We ran DFT-LDA on W2Ta2Ge3Si5 [Pm, monoclinic] and found that its N(E) within ~0.4 eV of EF is 0.254 states/eV per atom.

We ran revPBE on CuZnO2 [P-4m2] and found that its N(E) within ~0.4 eV of EF is 0.635 states/eV per atom, its spin polarization near the Fermi level is -49.89 % and its maximum atom-resolved spin moment is 0.525 μ_B.

We ran DFT (PBE) on Ga12PbSn [P4/mmm, tetragonal] (external pressure of 6 GPa) (remark: doubtful) and found that its N(E) within ~0.4 eV of EF is 0.495 states/eV per atom.

When V2Nb3Ta2C7 [R3m, rhombohedral] (ε_[0001] = -3%, uniaxial) is calculated with DFT-LDA, the N(E) within ~0.4 eV of EF is 0.415 states/eV per atom.